DFT results

## reaction Mo((CH₃)₃CN)2(N(CH₃)₂)2* → Mo((CH₃)₃CN)2(N(CH₃)₂)* + N(CH₃)₂* on Mo(110) precovered with 14.3 Al per nm², surface cell area 1.75 nm²
RPBE//rev-vdW-DF2 results
remark: the reactant is unbound in this method, so this means little
intrinsic activation energy of the surface step, from the adsorbed reactant: 0.13 eV